Computed values

## Mg3Cd2HgS6 (P3m1)
optB86b-vdW results
hole effective mass m<sub>h</sub>* harmonically averaged over directions: 0.438 m0

## Ag<sub>2</sub>TeI<sub>4</sub> (No. 87)
r2SCAN+D3(BJ)-ATM results
hole effective mass m<sub>h</sub>* harmonically averaged over directions: 1.224 m0